Calculations on Br(Te) (next to 1 Bi and 5 Sb) in a sheet of Bi1 Sb3 Se4 Te2 (site fraction 1/4) with LAK (remark: doubtful) yield a total spin moment per cell of 0.333 μB and a largest local magnetic moment (spin contribution) of 0.040 μB. With DFT (r2SCAN), we obtain for Au1 K1 S1 Se1 (I4/m) an average volume per atom of 26.4 A^3/atom. Calculations on Al4 Cu1 Ni1 W2 (Pmmm) with DFT (r2SCAN) yield a density of states N(E) averaged over approximately E_F ± 0.4 eV of 0.428 states/eV per atom. With hybrid DFT (HSE06), we obtain for Mo6 W1 (I4/mmm) a density of states N(E) averaged over approximately E_F ± 0.4 eV of 0.435 states/eV per atom. With DFT (r2SCAN), we obtain for the (10-10) surface of MnAl5 (P-62m) (12.1 Å film) a theoretical energy gap of 0.00 eV. Calculations on Ga4 Mg3 Sc8 Zn1 (Pm-3m) with DFT (PBEsol) yield an average volume per atom of 19.2 A^3/atom. Calculations on B substituting for Te (6-fold site) in β-As2Te3 (R-3m) (1 in 21) with HSE06+D3(BJ) yield a theoretical occupied-unoccupied gap of 0.000 eV. With DFT (PBEsol), we obtain for a (11-20)-oriented surface of Co3 Mn1 (P-6m2) (slab thickness = 6.1 Å) (remark: doubtful: the cells may differ in a second way, such as a distortion that only some of them made, so their differences needn't come from the stated change) a vacuum work function of 4.26 eV. Calculations on Zn(Al) in Al1 Ba1 Pd2 (R-3m) (site fraction 1/8) with DFT (PBEsol) yield a density of states N(E) averaged over approximately E_F ± 0.4 eV of 0.438 states/eV per atom. With PET-OMAD-S (machine-learned potential), we obtain for V(Al)[0] (site 1 of 2) in Al3 La12 Mg1 (P4/mmm) (32-atom host supercell, chemical potentials taken from the elemental phases) a formation energy of 1.51 eV. Calculations on a neutral Mo-on-Se antisite (site 2 of 5) in a sheet of NbMo4SSe9 (30-atom cell) with DFT (r2SCAN) yield a density of states N(E) averaged over approximately E_F ± 0.4 eV of 0.101 states/eV per atom. With HISS+SOC, we obtain for the (100) surface of Zr2PtSi2 (P4/mbm) (6.3 Å film) an EA of 3.69 eV.